r2SCAN predicts that ordered Mg0.5Zn0.5PbS2 (space group I-4) (remark: doubtful: the cell's symmetry or starting geometry may have kept it from a lower structure) has an electron band mass of 0.49 m_e.
PBEsol gives Cs2InSb (space group P21/m) (remark: doubtful: the gap is so narrow that the bands may be inverted) an electron band mass of 0.54 m_e.
PBEsol gives Al2S3 (space group I41md) (on the lattice of Al2Se3) an electron band mass of 0.33 m_e.
optB88-vdW predicts that Pb4CdS2Se3 (space group R-3m) (lattice parameters set to Pb4MgS2Se3 values) (remark: doubtful) has an electron band mass of 0.14 m_e.
r2SCAN gives Cu2HfSSe2 (space group C2/m) an electron band mass of 0.93 m_e.
r2SCAN gives Hf3SnO8 (space group Cmmm) an electron band mass of 0.67 m_e.
PBEsol predicts that ordered KFeAl0.5Ga0.5H6 (space group C2) (ε_biax = -1.5% in the (001) plane) has an electron band mass of 1.33 m_e.
SOGGA11 gives ordered SnPbS0.5Se1.5 (space group P3m1) an electron band mass of 0.20 m_e.
HLE16 predicts that ordered CuCNTe0.5Se0.5 (space group P3m1) has an electron band mass of 1.58 m_e.
r2SCAN+SOC gives ordered Cd0.5Hg0.5S (space group Pna21) an electron band mass of 0.09 m_e.
WC predicts that Ta2O5 (space group C2/m) (-2.25% biaxial strain in the (010) plane) has an electron band mass of 0.66 m_e.
PBEsol gives cubic perovskite PbZrO3 an electron band mass of 0.27 m_e.
SG4 gives C6H6N2O2Se (space group P-1) an electron band mass of 2.37 m_e.
MGGAC gives Nb2MoO8 (niobium molybdenum oxide) (space group Cmm2) (ε_biax = +2% in the (001) plane) an electron band mass of 2.46 m_e.
r2SCAN+D3(BJ) gives C18H4Cl4As4S4 (space group P-1) (+3% uniaxial strain along [001]) an electron band mass of 2.15 m_e.
WC gives RbPbRhF6 (rubidium lead rhodium fluoride) (space group F-43m) (under an applied pressure of 2 GPa) an electron band mass of 0.70 m_e.
rev-vdW-DF2 predicts that MgSn3Zn2O6 (magnesium tin zinc oxide) (space group Cmm2) has an electron band mass of 0.67 m_e.
HSE06 predicts that ordered SrSe0.25Te0.75 (space group Cmmm) ([100] axis strained uniaxially by -2.4%) (remark: doubtful) has an electron band mass of 0.34 m_e.
r2SCAN predicts that Ga3B5N7P (space group P3m1) has an electron band mass of 0.87 m_e.
GLLB-SC gives CaIrO3-type Al2O3 (under an applied pressure of 1.5 GPa) an electron band mass of 0.41 m_e.
LDA gives TiSSe (space group I212121) ([010] axis strained uniaxially by +2%) an electron band mass of 1.36 m_e.
PBEsol predicts that La4SSe5 (space group Immm) has an electron band mass of 0.44 m_e.
r2SCAN gives Sb2SSe2 (space group Cc) (remark: doubtful: it relaxed to a cell whose proportions differ from the given one's by over 8%) an electron band mass of 0.47 m_e.
LMBJ gives ordered MgS0.4Se0.2Te0.4 (space group C2/m) an electron band mass of 0.32 m_e.
r2SCAN+rVV10 predicts that Pb2Sn6Se7S (space group Cm) (+2% biaxial strain in the (010) plane) has an electron band mass of 0.21 m_e.
rev-vdW-DF2 gives cinnabar (HgS) (space group P3221) (+3% [1-100]/[11-20] shear strain) an electron band mass of 0.76 m_e. When unstrained HgS (zinc blende, F-43m) is measured, the electron mass is 0.05 m_e.
r2SCAN predicts that ordered Mg0.5Hg0.5GeP2 (space group I-4) has an electron band mass of 0.13 m_e.
PBEsol+SOC gives LaInTeSe (space group R3m) an electron band mass of 0.69 m_e.
SG4 gives thiourea (CH4N2S) (space group Pnma) (at 8 GPa) an electron band mass of 1.13 m_e.
r2SCAN+D4 predicts that C4F6 (space group R-3m) (under an applied pressure of 4.5 GPa) (remark: doubtful) has an electron band mass of 3.42 m_e.
rVV10 gives GeH2Br2 (space group C2/c) an electron band mass of 0.53 m_e.
r2SCAN gives LaHfNbO6 (space group P312) an electron band mass of 1.74 m_e.